Computed values

1. isolated neutral Mg–Ag atom pair, lowest-lying state found, measured from the free-atom dissociation limit: scalar-relativistic r²SCAN (remark: not checked against measurements) interatomic potential energy U(r) at r = 0.5 Å 1086.2 eV, interatomic potential energy U(r) at r = 0.6 Å 617.9 eV, interatomic potential energy U(r) at r = 0.7 Å 373.8 eV, interatomic potential energy U(r) at r = 0.8 Å 236.4 eV, interatomic potential energy U(r) at r = 0.9 Å 153.0 eV, interatomic potential energy U(r) at r = 1 Å 98.21 eV
2. α-quartz SiO2(0001) with 9.7 geminal silanols per nm², etch step (*O)SiF3 + H2(g) → *OH + SiHF3(g) (H2 breaking the last Si-O back bond; once the site has reacted with 1 HF), 1.44 nm² cell: HSE06-D3(BJ)//r²SCAN+rVV10 with a CCSD(T) cluster correction (remark: not checked against measurements) adsorption energy E$_{ads}$ before reaction (negative = exothermic) -0.10 eV, ΔE (separated reactants → separated products) 1.05 eV, reaction energy from separated reactants to adsorbed products 0.67 eV, desorption energy E$_{des}$ of the volatile product 0.38 eV
3. Si–C bond-breaking reaction of Si(OH)$_2$F-CH$_2$SiH$_3$ (a cluster modeling SiC or SiCO) with HF$_2$⁻ in water, 3 additional explicit H₂O, etchant at 1 mol L⁻¹, associative reaction path: B3LYP-D4/C-PCM (remark: this method missed its lab check) free energy rise between the two structures that determine the ωB97M-V barrier (25 °C) 161.1 kJ mol⁻¹
4. adsorbed Zn atom on Mo(110): detailed balance with unit sticking on RPBE//rev-vdW-DF2 (remark: the same calculation in rev-vdW-DF2 missed its lab check on binding energies) log10 of the desorption rate constant in s⁻¹ at 200 °C 2.3, log10 of the desorption rate constant in s⁻¹ at 300 °C 4.3, log10 of the desorption rate constant in s⁻¹ at 400 °C 5.7
5. gas-phase dissociative attachment (e + NiBr(NH$_2$) → NH$_2$⁻ + NiBr): r²SCAN-D4//ωB97X-D3(BJ) (remark: not checked against measurements) thermodynamic threshold (T = 0 K) 2.83 eV
6. a-Ga$_2$O$_3$, Ga atom (bonded to 4 O; 3.65 Å from the defect) at interstitial H (charge +1; as a hydroxyl; nearest metals Ga at 2.4 Å, Ga at 2.5 Å, Ga at 3.0 Å, Ga at 3.3 Å and Ga at 3.4 Å): LAK on r²SCAN geometries (remark: such values missed their lab check; a learned potential made the glass) NQCC C_Q for Ga-71 20.8 MHz
7. Cu(111) with adsorbed SiCl$_4$ and no other surface species or termination layer, non-dissociative adsorption, θ = 1.14 nm⁻²: RPA@PBEsol//r²SCAN+rVV10 (remark: not checked against measurements; at best metastable, as a reacted form is lower in r2SCAN+rVV10) E$_{ad}$ (negative values indicate attraction to the surface) -0.29 eV
8. beta-silicon nitride, O$_{\mathrm{i}}$-C$_{\mathrm{N}}$ complex, charge 0, spin 1/2, on the N site with 3 Si at a mean 1.74 Å, about Cs symmetry, nucleus: O with 1 C at 1.37 Å, part of the defect and with the most spin: PBEsol on HSE06 geometries isotropic ¹⁷O hyperfine constant A$_{iso}$ -17.3 MHz, anisotropic part b of the ¹⁷O hyperfine interaction (A∥ = a$_{iso}$ + 2b) -87.2 MHz, ¹⁷O C$_Q$ 11.0 MHz, Voronoi spin population of the atom 0.552 electrons